YIrP [P-62m, #189]
functional: vdW-DF-cx
density of electronic states g(E) within roughly 0.2 eV on either side of the Fermi level: 0.478 states/eV per atom

MgNiAgIn [F-43m, #216]
functional: hybrid DFT (HSE06)
density of electronic states g(E) within roughly 0.2 eV on either side of the Fermi level: 0.290 states/eV per atom
mean magnitude of the group velocity on the Fermi surface: 11.72 10⁵ m/s
G_Hill: 33.13 GPa
Hill-averaged Young's modulus: 88.90 GPa
single-crystal elastic constant C11: 112.6 GPa
single-crystal elastic constant C12: 84.04 GPa

Ag3In2 [P-3m1, #164]
functional: hybrid DFT (HSE06)
density of electronic states g(E) within roughly 0.2 eV on either side of the Fermi level: 0.232 states/eV per atom

PdSn2 [Fm-3m, #225]
functional: hybrid DFT (HSE06)
density of electronic states g(E) within roughly 0.2 eV on either side of the Fermi level: 0.312 states/eV per atom
mean magnitude of the group velocity on the Fermi surface: 11.72 10⁵ m/s
G_Hill: 24.05 GPa
Hill-averaged Young's modulus: 66.28 GPa
single-crystal elastic constant C11: 124.0 GPa
single-crystal elastic constant C12: 73.96 GPa

CaAuC2 [Amm2], on the lattice of CaNiC2
functional: rev-vdW-DF2
density of electronic states g(E) within roughly 0.2 eV on either side of the Fermi level: 0.190 states/eV per atom
mean magnitude of the group velocity on the Fermi surface: 5.688 10⁵ m/s

HfTaInAl [P4mm, #99]
functional: DFT (LDA)
density of electronic states g(E) within roughly 0.2 eV on either side of the Fermi level: 0.499 states/eV per atom

CoGeSi [F-43m]
functional: N12
density of electronic states g(E) within roughly 0.2 eV on either side of the Fermi level: 0.425 states/eV per atom
mean magnitude of the group velocity on the Fermi surface: 6.569 10⁵ m/s
G_Hill: 49.97 GPa
Hill-averaged Young's modulus: 136.0 GPa
single-crystal elastic constant C11: 217.4 GPa
single-crystal elastic constant C12: 135.4 GPa

VNi [P21/m, #11], under uniaxial strain of -1.6% in the [010] direction
functional: HSE12s
density of electronic states g(E) within roughly 0.2 eV on either side of the Fermi level: 0.821 states/eV per atom
mean magnitude of the group velocity on the Fermi surface: 3.741 10⁵ m/s
strain energy: 2.348 meV per atom
longitudinal stress in uniaxial tension (+) or compression (−): -4.290 GPa

NbSi [Pm-3m]
functional: DFT (r2SCAN)
density of electronic states g(E) within roughly 0.2 eV on either side of the Fermi level: 0.763 states/eV per atom
mean magnitude of the group velocity on the Fermi surface: 4.934 10⁵ m/s
unscreened plasma energy averaged over polarisation directions: 6.275 eV
direction-averaged resistivity scaling figure of merit (ρ0λ): 7.560 10⁻¹⁶ Ω m²
relative energy E_rel (reference: Cmcm structure): 458.3 meV per atom

TiCu2Al [P2/m, #10]
functional: DFT (LDA)
density of electronic states g(E) within roughly 0.2 eV on either side of the Fermi level: 0.901 states/eV per atom
mean magnitude of the group velocity on the Fermi surface: 2.986 10⁵ m/s

Rh4Fe [I4/m]
functional: DFT (r2SCAN)
remark: not the ground state
density of electronic states g(E) within roughly 0.2 eV on either side of the Fermi level: 1.020 states/eV per atom
spin polarisation near the Fermi level: 18.80 %
maximum local spin moment: 3.393 Bohr magnetons

YScIn6 [P4/mmm, #123]
functional: hybrid DFT (HSE06)
density of electronic states g(E) within roughly 0.2 eV on either side of the Fermi level: 0.429 states/eV per atom

InAsO2 [R-3m, #166]
functional: hybrid DFT (HSE06)
density of electronic states g(E) within roughly 0.2 eV on either side of the Fermi level: 0.120 states/eV per atom
G_Hill: 58.71 GPa
Hill-averaged Young's modulus: 154.6 GPa
single-crystal elastic constant C11: 206.8 GPa
single-crystal elastic constant C12: 89.59 GPa
single-crystal elastic constant C13: 87.53 GPa

IrIn6 [P4/mmm], -1.5% biaxial strain in the (110) plane
functional: r2SCAN+SOC
density of electronic states g(E) within roughly 0.2 eV on either side of the Fermi level: 0.451 states/eV per atom

CaIrSi3 [I4mm, #107]
functional: DFT-PBEsol
density of electronic states g(E) within roughly 0.2 eV on either side of the Fermi level: 0.376 states/eV per atom

zeta′-Au5Sn, under an applied pressure of 15 GPa
functional: rev-vdW-DF2
density of electronic states g(E) within roughly 0.2 eV on either side of the Fermi level: 0.255 states/eV per atom

La2Sc3P4As [Imm2]
functional: hybrid DFT (HSE06)
density of electronic states g(E) within roughly 0.2 eV on either side of the Fermi level: 0.058 states/eV per atom

Ag2PbTe3 [Imm2, #44]
functional: DFT (r2SCAN)
density of electronic states g(E) within roughly 0.2 eV on either side of the Fermi level: 0.303 states/eV per atom

TaCu5Al4 [P4/mmm, #123], in the unit cell of TaRu5Al4
functional: DFT-PBEsol
density of electronic states g(E) within roughly 0.2 eV on either side of the Fermi level: 0.274 states/eV per atom

Cu4As [I4/m, #87], under uniaxial strain of -1.2% in the [110] direction
functional: r2SCAN+D3(BJ)
density of electronic states g(E) within roughly 0.2 eV on either side of the Fermi level: 0.279 states/eV per atom
strain energy: 0.552 meV per atom
longitudinal stress in uniaxial tension (+) or compression (−): -1.171 GPa

BaAuZn2Si [I4mm, #107]
functional: DFT-PBEsol
density of electronic states g(E) within roughly 0.2 eV on either side of the Fermi level: 0.369 states/eV per atom
G_Hill: 34.26 GPa
Hill-averaged Young's modulus: 88.91 GPa
single-crystal elastic constant C11: 122.3 GPa
single-crystal elastic constant C12: 34.14 GPa
single-crystal elastic constant C13: 60.30 GPa

Cu8Co [I4/mmm, #139], in the unit cell of Cu8Al
functional: DFT (r2SCAN)
density of electronic states g(E) within roughly 0.2 eV on either side of the Fermi level: 0.340 states/eV per atom
spin polarisation near the Fermi level: -10.48 %
maximum local spin moment: 1.881 Bohr magnetons

TaSi [Pnma, #62]
functional: optB88-vdW
density of electronic states g(E) within roughly 0.2 eV on either side of the Fermi level: 0.533 states/eV per atom

BaSrCa2Cu [P4/mmm]
functional: r2SCAN+SOC
density of electronic states g(E) within roughly 0.2 eV on either side of the Fermi level: 0.961 states/eV per atom